Simulation summary

DFT (r2SCAN) predicts that an O atom (bonded to 1 In and 3 Zn; 3.78 Å from the defect) at an O vacancy holding one H (charge -1; as H on metal; the missing O was bonded to 1 In and 3 Zn; nearest metals Zn at 1.9 Å, Zn at 2.1 Å, In at 2.3 Å, Zn at 2.4 Å and Zn at 2.8 Å) in non-crystalline In-Zn oxide of metal composition In:Zn = 1:2 (remark: such values missed their lab check; a learned potential made the glass; it may ionize in a larger cell; metals trap two of the electrons, and in HSE06 such forms are almost never as stable as charge +1) has a ¹⁷O NMR quadrupolar coupling parameter C_Q of 3.75 MHz and an EFG asymmetry parameter η of 0.37. hybrid DFT (HSE06) gives B on N's site next to B on N's site in h-BN (space group P63/mmc) (at the measured lattice, charge -1, spin 1/2, about Cs symmetry, nucleus: B with 1 N at 1.38 Å and 2 B at 1.56 Å, 1.56 Å from the atom with the most spin) a nuclear quadrupole coupling constant of ¹¹B of -3.46 MHz, an EFG asymmetry parameter η of 0.26, a net spin within the atom's Voronoi cell of 0.027 electrons, a s-projected spin magnetization within the atom's PAW sphere of -0.002 electrons and a p contribution to the site's PAW-sphere spin magnetisation of 0.015 electrons. HSE06 on r2SCAN+rVV10 geometries predicts that gadolinium-doped HfO2 in the polar Pca2_1 phase, Gd on 12.5% of cation sites with compensating V_O on 3.12% of O sites (clamped to the polar phase's (111) plane at +2% biaxial strain, in its own lowest orientation, one quasi-random Hf28Gd4O62 cell) (remark: not checked against measurements; 4f levels left out) has a highest occupied state relative to that of the polar Pca2_1 film (anion alignment) of 0.00 eV and a lowest unoccupied level relative to that of the polar Pca21 film, aligned at the anions of 0.00 eV. hybrid DFT (HSE06) predicts that the point defect Co_Hf in HfSiO4 (space group I41/amd, tetragonal) (charge -3, spin 1, about C2v symmetry, nucleus: O with 1 Si at 1.59 Å, 1 Hf at 2.11 Å and 1 Co at 2.27 Å, 2.27 Å from the atom with the most spin, mean of 2 alike) has a smallest-magnitude principal value of the ¹⁷O hyperfine tensor of -9.74 MHz, an oxygen-17 hyperfine interaction tensor eigenvalue with the middle absolute value of -9.87 MHz, a principal component of A(¹⁷O) with the largest absolute value of -13.6 MHz and a core spin-polarisation contribution to A_iso(¹⁷O) of 0.23 MHz. r2SCAN molecular dynamics gives one impact of a neutral 25 eV Xe atom on initially clean Si(100)-p(2×2) buckled-dimer surface with Cl at a coverage of 10.2 × 10¹⁴ cm⁻² (incident along the normal, on a line that passes 1.55 Å from Cl 0.7 Å below the top and 1.81 Å from Cl 1.9 Å below the top, slab at 0 K, depths below the host's highest atom, negative above it) (remark: one trajectory, not a mean) a r(projectile–nearest atom) at t = 74.1 fs of 2.37 Å, a r(projectile–nearest atom) at t = 159.6 fs of 2.69 Å, a r(projectile–nearest atom) at t = 321.6 fs of 2.92 Å, a r(projectile–nearest atom) at t = 474.6 fs of 3.31 Å and a r(projectile–nearest atom) at t = 582.6 fs of 4.16 Å. PBEsol on r2SCAN+rVV10 geometries gives a wurtzite Ga0.67Sc0.33N(0001) film sandwiched between C-terminated TiC(111) electrodes under short-circuit conditions (8 cation planes thick, ordered alloy with zigzag chains of the rarer cation, rock-salt TiC strained to fit the film, single domain) (remark: the same calculation in r2SCAN+rVV10 missed its lab check; the electrode is strained by up to 6.3%; an electrode reconstructed; an interface reacted; includes any change in the interface's bonding) a change in the interfacial barrier EC − EF on ferroelectric switching (P away from minus toward the electrode) of -0.13 eV. RPBE + Boltzmann transport predicts that TaIr (space group Pmma, orthorhombic) (remark: the same calculation in r2SCAN missed its lab check; the phonons aren't converged; the lattice has imaginary phonons at 295 K in one or more functionals) has a ρph along the a axis at 373 K of 77.4 micro-ohm cm, an electron-phonon resistivity at 373 K along [010] of 43.3 micro-ohm cm, a ρc(373 K), phonon-limited of 43.7 micro-ohm cm and a phonon-limited electrical resistivity at 373 K, averaged over directions of 50.9 micro-ohm cm. rev-vdW-DF2 predicts that the reaction Al(hfac)Cl* → AlCl* + hfac* on Al/Cu-terminated θ-CuAl2(101) (hfac: hexafluoroacetylacetonate) (remark: the saddle has no imaginary mode on a rigid slab) has an Al–O distance in the transition state, breaking bond of 3.10 Å, a net Bader charge of the adsorbate at the transition state of -1.98 e and an E_ZPE(TS) − E_ZPE(IS) of -0.05 eV. hybrid DFT (HSE06) predicts that the Hf_Si–Hf_Si pair in low quartz (SiO2) (charge +1, spin 1/2, about C1 symmetry, nucleus: O with 2 Hf at 2.08 to 2.14 Å, with the most spin) has an isotropic hyperfine parameter a for ¹⁷O of -41.6 MHz, a uniaxial hyperfine constant b of the oxygen-17 nucleus (A∥ = a + 2b) of -127 MHz, a nuclear quadrupole coupling constant of ¹⁷O of -14.9 MHz, an EFG asymmetry parameter η of 0.26, a net spin within the atom's Voronoi cell of 0.876 electrons and a s-projected spin magnetization within the atom's PAW sphere of 0.012 electrons. LAK on r2SCAN geometries gives an In atom (bonded to 6 O; 3.22 Å from the defect) at an O vacancy (charge +2; the missing O was bonded to 2 In and 1 Ga; nearest metals Ga at 2.6 Å, In at 2.6 Å, In at 2.8 Å, In at 3.2 Å and In at 3.4 Å) in amorphous In-Ga oxide (In:Ga = 2:1) (remark: such values missed their lab check, which had only other elements; a learned potential made the glass; includes a lasting rearrangement of the glass; the sign means little, as η is near 1) a quadrupole coupling constant C_Q of ¹¹⁵In of -192 MHz. ωB97X-D3(BJ) predicts that gaseous CrCpF⁻ (sextet, anion of: (cyclopentadienyl)fluorochromium) has a minimum center–ligand bond length r(Cr–C) of 2.387 Å, a longest Cr–C distance from the central atom to a ligand of 2.727 Å, an interatomic distance d(Cr-F) of 1.920 Å and a cyclopentadienyl–chromium–fluorine angle of 144 degrees. r2SCAN ΔSCF on r2SCAN+rVV10 geometries predicts that a surface In atom (bonded to 5 O; 1.5 Å below the adsorbate-free surface's top heavy atom) beside the adsorbed product of the step O-H* + Ta(NMe2)5 → O-Ta(NMe2)4* + HNMe2 on hydroxyl-terminated bixbyite In2O3(111) with 3.4 bridging OH groups per square nanometer (coverage 0.56 per nm²) (remark: its lab check passed, but had no case like this; its calibration, in a metal, may not carry over; the product may have lower forms) has an In 3d5/2 binding energy (referenced to the vacuum level of the adsorbate-free surface, calibrated to one measured line) of 448.66 eV. LAK on r2SCAN geometries predicts that an O atom (bonded to 3 In; 3.77 Å from the defect) at interstitial H (charge +1; as a hydroxyl; nearest metals Ga at 2.4 Å, In at 2.6 Å, Zn at 2.9 Å, In at 3.1 Å and In at 3.2 Å) in amorphous In-Ga-Zn oxide (In:Ga:Zn = 5:1:6) (remark: such values missed their lab check; a learned potential made the glass) has a ¹⁷O NMR quadrupolar coupling parameter C_Q of 4.87 MHz. PW6B95-D3(BJ)//ωB97X-D3(BJ) predicts that gas-phase abstraction from SiH2Cl2 by atomic bromine to form SiHCl2 and HBr has an enthalpy change of the reaction at 298 K of 13.7 kJ/mol. r2SCAN molecular dynamics predicts that a struck O lattice atom in HfO2 (monoclinic baddeleyite structure, axes a < b < c, β = 99°, bonded to 4 Hf, 192-atom cell at 0 K, kicked along [-0.2 -0.29 -1], 33° from pointing at a bonded neighbour, on a line that passes 0.9 Å from the O atom 2.5 Å ahead, one trajectory after a recoil of 42.8 eV) has a distance of the primary knock-on atom (PKA) from its initial position at 2.48 fs of 0.56 Å, a distance of the primary knock-on atom (PKA) from its initial position at 3.98 fs of 0.88 Å, a distance of the primary knock-on atom (PKA) from its initial position at 5.54 fs of 1.18 Å, a distance of the primary knock-on atom (PKA) from its initial position at 8.54 fs of 1.64 Å, a distance of the primary knock-on atom (PKA) from its initial position at 12.63 fs of 2.16 Å and a distance of the primary knock-on atom (PKA) from its initial position at 18.89 fs of 2.79 Å. LAK on r2SCAN geometries predicts that a Zn atom (with a share of the trapped electrons; neighbours O at 2.00, 2.18 and 2.19 Å; nearest metal Ga at 2.52 Å; 1.5 Å from the defect) at an O vacancy (charge 0; the missing O was bonded to 2 Ga and 1 Zn; nearest metals Zn at 1.5 Å, Ga at 1.9 Å, Ga at 2.4 Å, Zn at 3.2 Å and Zn at 3.4 Å) in non-crystalline Ga-Zn oxide of metal composition Ga:Zn = 1:2 (remark: such values missed their lab check; a learned potential made the glass) has a ⁶⁷Zn quadrupole coupling C_Q (eQV_zz/h) of -29.1 MHz and an EFG asymmetry parameter η of 0.11. harmonic transition-state theory on rev-vdW-DF2 gives the splitting of surface-bound Si2Cl6 into surface-bound SiCl2SiCl3 and one chlorine adatom on the Si termination of C54-TiSi2(111) precovered with C6H6 at an areal density of 1.7 nm⁻² (1.82 nm² cell) (remark: this method missed its lab check on clean surfaces' barriers; may be too fast, as any rise to the separated fragments isn't counted) a decadic logarithm of the forward rate coefficient in s⁻¹ at 200 °C of 9.0, a decadic logarithm of the forward rate coefficient in s⁻¹ at 300 °C of 9.6, a decadic logarithm of the forward rate coefficient in s⁻¹ at 400 °C of 10.0 and a log10 of the probability of reaction per impinging gas molecule at 300 °C, provided the layer does not block it of -1.6. DFT-PBEsol predicts that grain boundary diffusion of Mg in bcc Mo along the Σ3(112)[1-10] symmetric tilt boundary (remark: the same calculation in r2SCAN missed its lab check) has a ΔE_seg (reference: most stable solute site in bulk Mo, negative = segregation favored) of 0.02 eV. r2SCAN+rVV10//rev-vdW-DF2 gives Si3H8* → SiH3SiH2SiH2* + H* on CoSi2(111), Si-terminated, 1.8 PF3 nm⁻² precoverage (1.12 nm² cell) (remark: the same calculation in rev-vdW-DF2 missed its lab check on clean surfaces' barriers; the clean surface's value is doubtful; it binds differently on the clean surface) a change in apparent activation energy relative to the clean surface, both measured from the gas phase of 0.10 eV. ωB97M-V//ωB97X-D3(BJ) predicts that the gas-phase dissociative ionization e⁻ + Ti(OMe)4(SMe2) → Ti(OMe)3(SMe2) + OCH3⁺ (rearranged) + 2 e⁻ (remark: not checked against measurements) has a thermochemical onset at 0 K of 10.93 eV. hybrid DFT (HSE06) gives the point defect Nb_Ge in Ge4SeS3 (space group P-1, triclinic) (an ordered alloy, on the 2i site with 3 S neighbours at a mean 2.44 Å, with the pure elements as reservoirs) (remark: a hybrid suits this metal reservoir poorly; not checked against measurements) a formation energy ΔEf with the Fermi level at the center of the bandgap of -0.41 eV, an equilibrium charge state for a mid-gap Fermi level of 0.00 e, a formation energy at the VBM for charge state +2 of -0.95 eV, a formation energy at the VBM for charge state +1 of -0.90 eV, a formation energy at the VBM for charge state 0 of -0.41 eV and a formation energy at the VBM for charge state -1 of 0.93 eV. DFT (LDA) gives Zn-Zr co-doped wurtzite AlN with 16.7% Zn and 16.7% Zr on the cation sites ((0001) film at +2% biaxial strain, one quasi-random Al32Zn8Zr8N48 cell, lowest unconstrained path found for polarization reversal in 48 formula units) (remark: not checked against measurements) a ΔEsw (switching barrier) of 61.5 meV per formula unit. DD-PBE0 on HSE06 geometries gives Al on La's site next to interstitial H in hexagonal La2O3 (space group P-3m1) (charge 0, spin 1/2, about C1 symmetry, nucleus: La with 7 O at 2.33 to 2.80 Å and 1 H at 2.69 Å, with the most spin) (remark: this charge is never the stable one; the cell is far too small for this state) a net spin within the atom's Voronoi cell of 0.137 electrons. harmonic transition-state theory on RPBE//rev-vdW-DF2 gives the reaction IrH(CO)4* → IrH(CO)3* + CO* on Ir(111) precovered with 5.8 NH per nm² (1.03 nm² cell) (remark: the layer rearranges into a higher form than its reference, and a lower one may exist; an adsorbed state may be short-lived; an earlier saddle may be higher; may be too fast, as any rise to the separated fragments isn't counted) a decadic logarithm of the forward rate coefficient in s⁻¹ at 200 °C of 13.0, a decadic logarithm of the forward rate coefficient in s⁻¹ at 300 °C of 13.1 and a decadic logarithm of the forward rate coefficient in s⁻¹ at 400 °C of 13.1.